the zirconium niobium carbide ZrNbC2 [R3m] was studied in HSE12s+SOC, where its average DOS within approximately ±0.2 eV of the Fermi level equals 0.442 states/eV per atom and its Fermi velocity averaged over the Fermi surface equals 3.557 10⁵ m/s.
Within hybrid DFT (HSE06), CdSnGe2P4 [I-4] (on the lattice of CdZnGe2P4) is found to have an average DOS within approximately ±0.2 eV of the Fermi level of 0.452 states/eV per atom.